First-principles data

optB88-vdW predicts that Cd_In (next to 12 Cu, 1 In and 3 Mg) in monoclinic Cu8In3Mg (Cm) (1 in 9) has a D(E) averaged from about 0.4 eV below to about 0.4 eV above EF of 0.358 states/eV per atom.